Simulation summary

The reaction N2H4 → NHNH2* + H* (dissociative adsorption) on bare Ge(100), with buckled dimers (p(2×2)) (1.28 nm² cell) was studied in r2SCAN+rVV10 (remark: this method missed its lab check on barriers), where its activation barrier relative to the adsorbed state equals 1.22 eV, its apparent barrier referenced to separated reactants equals -0.22 eV and its reverse barrier equals 0.82 eV.

Within HSE06 hybrid DFT, the (As_Ga–Ga_As) defect complex in gallium arsenide (GaAs) (charge -1, spin 1/2, about C3v symmetry, nucleus: Ga with 4 As at 2.45 to 2.46 Å, 9.32 Å from the atom with the most spin) (remark: this charge is never the stable one; rough, as it's sensitive to the k-mesh; the isotropic part lacks core polarization) is found to have a Fermi contact term for ⁶⁹Ga of 12.5 MHz and a b(⁶⁹Ga) (axial hf term, A∥ = a + 2b) of 0.14 MHz.

an isolated Zn atom adsorbed on the basal plane of single-layer 1T-PtS2 was studied in rev-vdW-DF2 (remark: the same calculation in r2SCAN+rVV10 missed its lab check on barriers), where its hopping barrier along the easiest diffusion direction equals 0.039 eV.

interstitial H near the interface of amorphous Al2O3 on SnO(001) (0.2 Å into the SnO from interface 1, bonded to 1 O at charge +1, bonded to 1 Sn at charge -1) was studied in TASK (remark: one site in one model; the same calculation in HSE06 missed its lab check), where its U_eff = E(q+1) + E(q−1) − 2E(q) at q = 0 equals -2.04 eV.

Within rev-vdW-DF2, the reaction Al(CH3CH(CH2)CH3)(N(CH3)2)* → Al(CH3CH(CH2)CH3)* + N(CH3)2* on Al-terminated D023-ZrAl3(110) (remark: this method missed its lab check) is found to have an energy barrier for the surface reaction from the adsorbed initial state of 0.74 eV.

the HI* → H* + I* step on Si-terminated Mo3Si(110) carrying a preadsorbed iodine density of 6.7 per nm² (1.35 nm² cell) was studied in harmonic transition-state theory on r2SCAN+rVV10//rev-vdW-DF2 (remark: the same calculation in rev-vdW-DF2 missed its lab check on clean surfaces' barriers), where its log10 of the rate constant of the forward reaction in s⁻¹ at 200 °C equals 7.4, its log10 of the rate constant of the forward reaction in s⁻¹ at 300 °C equals 8.3, its log10 of the rate constant of the forward reaction in s⁻¹ at 400 °C equals 9.0 and its log10 kb (s⁻¹ per site, unit coverages) at 300 °C equals 8.0.

Within r2SCAN meta-GGA, a Zn atom (bonded to 4 O; 3.68 Å from the defect) (the lower in shift of 2 such) at an O vacancy with one H 4.2 Å away (charge -1; as H on metal; the missing O was bonded to 1 Ga and 3 Zn; the metals nearest to the vacant site are Zn at 1.4 Å, Zn at 1.4 Å, Zn at 1.6 Å, Zn at 3.4 Å and Zn at 3.4 Å) in amorphous indium gallium zinc oxide with an atomic ratio of In:Ga:Zn = 1:3:6 (remark: not checked against measurements; a learned potential made the glass; metals trap two of the electrons, and in HSE06 such forms are almost never as stable as charge +1; without the cell's charged background, about 0.2 eV higher per unit of positive charge; with the core hole its sign may differ) is found to have a Zn 1s XPS binding energy shift (initial-state approximation) referenced to the mean of all Zn sites in the defect-free film of 0.01 eV and a Zn 1s binding energy shift in the initial-state approximation, relative to the same atom without the defect of 0.08 eV.

the gas-phase reaction RhCl(PF3)2 → RhCl(PF3) + PF3 was studied in a collision-limit estimate on ωB97M-V//PBE0-D3(BJ) (remark: not checked against measurements; unsure, as CCSD(T) disagrees; spin-orbit coupling is treated only roughly; a ground state's spin is unsure), where its log10(k∞,max/s⁻¹) at 200 °C equals -0.7 and its log10(k∞,max/s⁻¹) at 300 °C equals 2.9.

Within r2SCAN+rVV10//rev-vdW-DF2, the reaction Ni(tmeda)Cl2* + AlH(CH3)2* → Ni(tmeda)Cl* + AlH(CH3)2Cl* on Al-terminated NiAl(100) (tmeda: tetramethylethylenediamine) (remark: the same calculation in rev-vdW-DF2 missed its lab check; the barrier may be far too high, as the path may not begin at the reactant's lowest pose; only an estimate, as no saddle converged) is found to have an activation energy Ea (reference: reactants adsorbed separately) of 0.35 eV.

the aqueous cleavage of the Si-O bond of SiF3-OSiH3 (a cluster model of SiO2) by F⁻ (3 further explicit waters, etchant at 1 mol/L, associative path) was studied in LC-ωPBE-D3(BJ)/SMD//B3LYP-D4 (remark: this method missed its lab check), where its Δ‡G at 25 °C (greatest increase from the reactants or any preceding local minimum) equals 34.5 kJ mol⁻¹ and its decadic logarithm of the Eyring–Polanyi rate per bond in s⁻¹ at 25 °C with etchant at 1 mol dm⁻³ equals 6.8.

One impact of a neutral 50 eV Ar atom on β-Si3N4(0001) with 6.0 NH2 and 6.0 NH per nm² and a NH2-for-F exchange density of 4.0 nm⁻² (incident along the normal, on a line that passes 1.43 Å from F 0.2 Å below the top and 1.64 Å from H 0.8 Å below the top, slab at 0 K) was studied in PBEsol on r2SCAN geometries (remark: not checked against measurements; a longer run might end differently; one trajectory, not a mean), where its ΔE_lasting = E(relaxed slab with Ar) + E(whatever left it, at rest) − E(untouched slab) − E(free Ar) equals 9.55 eV.

Within HSE06 hybrid DFT, the point defect Co_Sn in tetragonal rutile tin dioxide (charge +1, spin 1, about C2v symmetry, nucleus: O with 1 Co at 1.81 Å and 2 Sn at 2.13 Å, 1.81 Å from the atom with the most spin) (remark: the ground state is unsure) is found to have a ¹⁷O principal hyperfine coupling constant (smallest in magnitude) of 3.21 MHz, an intermediate-magnitude principal value of the ¹⁷O hyperfine tensor of 16.5 MHz, a largest-magnitude principal value of the ¹⁷O hyperfine tensor of -20.1 MHz and a core-polarization contribution to the ¹⁷O isotropic hyperfine coupling constant of 2.14 MHz.

a 6-atom Ti cluster on monolayer MoS2 (lowest form found, unreacted with the surface) was studied in DFT (PBEsol) (remark: the same calculation in r2SCAN+rVV10 missed its lab check; the intact adatom is only metastable; rests on an intact structure that is metastable against reacting with the surface), where its island binding energy per atom with respect to well-separated adatoms (> 0 if bound) equals 1.36 eV and its detachment energy of one atom to an isolated adatom equals 1.38 eV.

Within RPBE//rev-vdW-DF2, Cu(hfac)(cod) adsorbed on Al-terminated θ-CuAl2(001) precovered with 1.6 CH3CH(CH2)CH3 per nm² (1.83 nm² cell, cod: 1,5-cyclooctadiene, hfac: hexafluoroacetylacetonate) (remark: the same calculation in rev-vdW-DF2 missed its lab check on clean surfaces; the surface itself rearranges; an adsorbed state may be short-lived; it may split as it lands; the layer has a lower arrangement that the search missed) is found to have a chemisorption or physisorption energy (negative if bound) of -0.29 eV.

A Zn atom (bonded to 4 O; 3.71 Å from the defect) at an O vacancy (charge +2; the missing O was bonded to 3 Ga; nearest metals Ga at 1.5 Å, Ga at 2.0 Å, Ga at 2.8 Å, Ga at 3.0 Å and Ga at 3.4 Å) in Ga-Zn-O in the amorphous phase (Ga:Zn at. ratio 5:1) was studied in r2SCAN meta-GGA (remark: not checked against measurements; a learned potential made the glass; without the cell's charged background, about 0.2 eV higher per unit of positive charge; with the core hole its sign may differ), where its Zn 1s XPS binding energy shift (initial-state approximation) referenced to the mean of all Zn sites in the defect-free film equals 0.08 eV and its Zn 1s binding energy shift in the initial-state approximation, relative to the same atom without the defect equals -0.31 eV.

Within rev-vdW-DF2, solid Mo(C13H28N3)(NtBu)2Cl (C13H28N3 has SMILES CC(C)N=C([N-]C(C)C)N(C(C)C)C(C)C) (molecular crystal, space group P-1, 2 formula units per primitive cell, hypothetical packing copied from the W analogue) is found to have an average Mo-Cl bond distance of 2.399 Å, an average Mo-N bond distance of 1.958 Å, an intermolecular d_min(Cl···H) of 2.72 Å, a closest approach of hydrogen atoms in different molecules of 2.23 Å, an intermolecular d_min(C···H) of 2.90 Å and an intermolecular d_min(Mo···C) of 4.33 Å.

A self-supporting film (orientation (111), thickness 1.19 nm) of gold (Au) (#225) (5 atomic layers, with 6.8 O atoms/nm² adsorbed in an ordered layer on the top face, 300 K, current along [1-21]) was studied in r2SCAN meta-GGA (remark: not checked against measurements; partly reconstructed from the ideal cut; the adsorbed layer is unstable against desorbing as molecules), where its ballistic-limit G/W (chemical potential shift Δμ = -0.2 eV) equals 9.97 G₀/nm, its ballistic-limit G/W (chemical potential shift Δμ = -0.1 eV) equals 9.97 G₀/nm, its ballistic-limit G/W (chemical potential shift Δμ = +0.1 eV) equals 9.39 G₀/nm and its ballistic-limit G/W (chemical potential shift Δμ = +0.2 eV) equals 9.05 G₀/nm.

Within r2SCAN meta-GGA, a Ga atom (with a share of the trapped electrons; neighbours O at 1.82, 1.88 and 1.94 Å; nearest metal Ga at 2.48 Å; 1.45 Å from the defect) at an O vacancy (charge 0; the missing O was bonded to 3 Ga; nearest metals Ga at 1.5 Å, Ga at 1.5 Å, Ga at 3.4 Å, Ga at 3.7 Å and Ga at 3.7 Å) in In-Ga-O in the amorphous phase (In:Ga at. ratio 1:5) (remark: such values missed their lab check; a learned potential made the glass; includes a lasting rearrangement of the glass) is found to have a ⁷¹Ga quadrupole coupling constant (C_Q) of 23.5 MHz and an asymmetry parameter of the nuclear quadrupole interaction of 0.23.

Within HSE06 at r2SCAN's lattice, the (C_O–Ga_Zr) defect complex in m-zirconia (charge +2, at a 3-fold site of O, C1 symmetry) is found to have an average distance between the defect C atom and 2 neighboring O atoms of 1.331 Å.

Within rev-vdW-DF2, CH3* → CH2* + H* over Co/Si-terminated CoSi(100) already carrying 6.8 CH3/nm² (1.17 nm² cell) is found to have a length of the breaking C-H bond in the transition state of 1.79 Å, an abs(ν_imag) at the TS, rigid slab of 408 1/cm, a net QTAIM charge on the adsorbate in the transition state of -0.89 e and a ΔE_ZPE‡ for the forward reaction of -0.10 eV.

A surface O atom (bonded to 2 Al, and to Al of the adsorbate; level with the adsorbate-free surface's top heavy atom) beside the adsorbed product of the step O-AlMe(OiPr)* + H2O → O-Al(OH)(OiPr)* + CH4 (earlier: AlMe2(OiPr) monomer binds at O-H and loses Me as CH4) on hydroxylated α-Al2O3(0001) (15.3 bridging OH/nm²) (coverage 0.73 per nm²) was studied in PBEsol ΔSCF on r2SCAN+rVV10 geometries (remark: its lab check passed, but had no case like this; the product may have lower forms), where its O 1s core ionization energy (relative to the vacuum level of the surface with no adsorbate, calibrated using one experimental peak) equals 533.96 eV and its EB(O 1s) − EB(substrate O 1s) equals -0.38 eV.

Mn_3/W2N(001), tetragonal β-Mo2N prototype, unterminated (lowest form found, including any reaction with the surface) was studied in r2SCAN+rVV10 (remark: this method missed its lab check; it reacts with the surface, and a lower structure may well be missing; the slab's magnetism may be an artefact; the surface is metastable, as it has a lower form), where its island binding energy per atom with respect to well-separated adatoms (> 0 if bound) equals 0.18 eV and its mean adsorption energy per atom relative to free atoms (positive = exothermic) equals 4.01 eV.

the Pt(CH3)2(CO)* fragmentation step giving Pt(CH3)2* + CO* on an Pt(111) slab was studied in harmonic transition-state theory on r2SCAN+rVV10//rev-vdW-DF2 (remark: the same calculation in rev-vdW-DF2 missed its lab check on barriers), where its log10 of the rate constant of the forward reaction in s⁻¹ at 200 °C equals 10.6, its log10 of the rate constant of the forward reaction in s⁻¹ at 300 °C equals 11.0, its log10 of the rate constant of the forward reaction in s⁻¹ at 400 °C equals 11.2 and its log10 kb (s⁻¹ per site, unit coverages) at 300 °C equals 7.7.

The (Al_Ga–Li_Ga) defect complex in gallium nitride (GaN) (charge 0, spin 1, about C1 symmetry, nucleus: Al with 4 N at 1.84 to 1.92 Å, part of the defect, 3.86 Å from the atom with the most spin) was studied in r2SCAN on HSE06 geometries (remark: the isotropic part lacks core polarization), where its ²⁷Al isotropic hyperfine coupling constant equals -2.26 MHz and its ²⁷Al dipolar hyperfine coupling b (A∥ = a_iso + 2b) equals 0.20 MHz.